near-interfacial V_O defect (neighbor substitution: 2 Hf → 2 Al) in the all-amorphous HfO$_2$/In$_2$O$_3$ heterostructure, depth in a-HfO$_2$ = 1.0 Å, relative to interface 1 by r²SCAN (remark: one site in one model; a metastable level in HSE06; involves a charge at which the stack's own anions bond to each other; the same calculation in HSE06 missed its lab check) → transition level above valence band of amorphous In2O3 (+2/+1) 0.43 eV